Calculated properties

single adsorbed silver atom on (0001)-oriented ruthenium strained 1.5% in biaxial tension by r2SCAN+rVV10 (remark: the program warned about an electronic state) => shortest distance to an Ru atom at the transition state of the lowest-barrier hop 2.66 Å, vertical distance above the clean surface's outermost atom at the saddle of the minimum-barrier hop 2.24 Å, q_Bader(TS), lowest-barrier hop 0.03 e, abs(ms) of the adatom from Hirshfeld partitioning, saddle point of the lowest-barrier hop 0.00 Bohr magnetons
single Co atom adsorbed on a pseudomorphic Ru bilayer on Pt(111) by r2SCAN+rVV10 (remark: the added element's arrangement is assumed) => shortest distance to an Ru atom at the transition state of the lowest-barrier hop 2.36 Å, vertical distance above the clean surface's outermost atom at the saddle of the minimum-barrier hop 1.75 Å, q_Bader(TS), lowest-barrier hop 0.16 e, abs(ms) of the adatom from Hirshfeld partitioning, saddle point of the lowest-barrier hop 2.30 Bohr magnetons